amorphous SiO2 surface bearing 4.1 OH groups per nm², dicarbonyl(cyclopentadienyl)(ethyl)ruthenium adsorbed on a full inhibitor layer of acetic acid (bound by AcOH + OH* → C2H3O2* + H2O; 3.4 per nm²), less one molecule per cell,, 1.45 nm² supercell
functional: r²SCAN+rVV10
remark: one patch of a glass that a learned potential made; the slab has a lower form
minimum interatomic distance between O of the adsorbed molecule and C of the inhibitor layer: 2.86 Å
Ru height of the precursor above the pristine layer's top heavy atom: -0.1 Å
q_Bader of the adsorbed molecule: 0.00 e